HSE06 + spin-orbit coupling run on Hg4Te3Se (space group Pmn21), electrons finished: Seebeck coefficient (1e+18 cm⁻³ doping, 900 K) = -75 μV/K, Seebeck coefficient (1e+19 cm⁻³ doping, 900 K) = -92 μV/K
HSE06 + spin-orbit coupling run on ordered Mg0.5Cd0.5Te0.5Se0.5 (space group No. 24), holes finished: Seebeck coefficient (1e+18 cm⁻³ doping, 900 K) = 691 μV/K, Seebeck coefficient (1e+19 cm⁻³ doping, 900 K) = 494 μV/K, Seebeck coefficient (1e+20 cm⁻³ doping, 900 K) = 305 μV/K, Seebeck coefficient (1e+21 cm⁻³ doping, 900 K) = 147 μV/K
r2SCAN + spin-orbit coupling run on Ba2O7Si2Zn (space group No. 15), holes finished: Seebeck coefficient (1e+18 cm⁻³ doping, 900 K) = 794 μV/K, Seebeck coefficient (1e+19 cm⁻³ doping, 900 K) = 596 μV/K, Seebeck coefficient (1e+20 cm⁻³ doping, 900 K) = 398 μV/K, Seebeck coefficient (1e+21 cm⁻³ doping, 900 K) = 200 μV/K
r2SCAN + spin-orbit coupling run on BeF4Tl2 (space group No. 62), holes (remark: The holes are so heavy that they may hop rather than move in bands, which the calculation assumes) finished: Seebeck coefficient (1e+18 cm⁻³ doping, 900 K) = 862 μV/K, Seebeck coefficient (1e+19 cm⁻³ doping, 900 K) = 664 μV/K, Seebeck coefficient (1e+20 cm⁻³ doping, 900 K) = 465 μV/K, Seebeck coefficient (1e+21 cm⁻³ doping, 900 K) = 266 μV/K
r2SCAN + spin-orbit coupling run on AsB2Ir5Mg2 (space group No. 127), electrons (remark: The undoped crystal's own electrons and holes change the coefficient by 10 μV/K or more up to 10²¹ per cm³ at 300 K, up to 10²¹ at 600 K and up to 10²¹ at 900 K, and the second set's often at heavier doping and lower temperature too. Those values hang on the overlap, and on giving electrons and holes the same relaxation time. r2SCAN can close a real gap) finished: Seebeck coefficient (1e+18 cm⁻³ doping, 900 K) = -6 μV/K, Seebeck coefficient (1e+19 cm⁻³ doping, 900 K) = -6 μV/K, Seebeck coefficient (1e+20 cm⁻³ doping, 900 K) = -5 μV/K, Seebeck coefficient (1e+21 cm⁻³ doping, 900 K) = -2 μV/K
r2SCAN + spin-orbit coupling run on BaO5Ti2 (space group No. 5), electrons finished: Seebeck coefficient (1e+18 cm⁻³ doping, 900 K) = -674 μV/K, Seebeck coefficient (1e+19 cm⁻³ doping, 900 K) = -476 μV/K, Seebeck coefficient (1e+20 cm⁻³ doping, 900 K) = -281 μV/K, Seebeck coefficient (1e+21 cm⁻³ doping, 900 K) = -110 μV/K
r2SCAN + spin-orbit coupling run on S3Tl2Zr (space group No. 11), holes (remark: The undoped crystal's own electrons and holes change the coefficient by 10 μV/K or more up to 10¹⁸ per cm³ at 900 K, and the second set's often at heavier doping and lower temperature too. Those values hang on the gap, and on giving electrons and holes the same relaxation time. r2SCAN usually makes a gap too narrow. HSE06 gives these bands a gap of 1.31 eV) finished: Seebeck coefficient (1e+18 cm⁻³ doping, 900 K) = 524 μV/K, Seebeck coefficient (1e+19 cm⁻³ doping, 900 K) = 368 μV/K, Seebeck coefficient (1e+20 cm⁻³ doping, 900 K) = 183 μV/K, Seebeck coefficient (1e+21 cm⁻³ doping, 900 K) = 67 μV/K
r2SCAN + spin-orbit coupling run on Sr6Se5S (space group C2/m), holes finished: Seebeck coefficient (1e+18 cm⁻³ doping, 900 K) = 669 μV/K, Seebeck coefficient (1e+19 cm⁻³ doping, 900 K) = 472 μV/K, Seebeck coefficient (1e+20 cm⁻³ doping, 900 K) = 278 μV/K, Seebeck coefficient (1e+21 cm⁻³ doping, 900 K) = 119 μV/K